crystal & symmetry & system & theory & result \\
\hline
Au3NO3Se & R3c & - & vdW-DF-cx & CBM effective mass 0.74 m₀ \\
Li2MgNi3H9 & P-3m1 & -3% biaxial strain in the (0001) plane & DFT-r2SCAN & average volume per atom 6.6 Å3/atom \\